Simulation summary

- C<sub>3</sub>GeSi<sub>3</sub>Sn<sub>5</sub> (Cm), (010) in-plane biaxial strain of +2%, no out-of-plane cell relaxation: PBEsol+D3(BJ) near-Fermi-level density of states (DOS, window half-width ≈ 0.4 eV) 0.133 states/eV per atom
- Co<sub>4</sub>CuNi<sub>4</sub>Ru (P2/m): LDA near-Fermi-level density of states (DOS, window half-width ≈ 0.4 eV) 1.308 states/eV per atom, spin polarization near the Fermi level -38.61 %, highest spin magnetic moment among all atomic sites 1.592 μB
- La<sub>4</sub>NiPt<sub>3</sub>Si<sub>4</sub> (C2), pressurized to 1.5 GPa: PBEsol near-Fermi-level density of states (DOS, window half-width ≈ 0.4 eV) 0.701 states/eV per atom
- ordered Ta<sub>0.5</sub>Nb<sub>1.5</sub>Au<sub>3</sub> (Amm2): TASK near-Fermi-level density of states (DOS, window half-width ≈ 0.4 eV) 0.610 states/eV per atom